Simulation summary

## Ta₄Pd (space group Fmmm, #69)
PET-OMat-S (machine-learned potential) results
incompressibility: 191 GPa

## RbNa2Au3Bi2 (space group R-3m), neutral Rb vacancy, 32-atom cell, from the pure elements
vdW-DF3-opt2 results
ΔE_f: 1.7 eV